initially bare Mo(110), then modified (added F: 1.2 per nm²), recoil ejection of Mo from the surface, kick along the outward normal to the Mo atom, which has 10 Mo-Mo and 1 Mo-F bonds to the surface and lies 1.48 Å below the highest atom, 0.84 nm² cell at 0 K, one trajectory after a recoil of 8.21 eV | r2SCAN molecular dynamics | potential energy gain after 137.67 fs 6.77 eV | potential energy gain after 176.9 fs 6.79 eV | potential energy gain after 225.93 fs 7.22 eV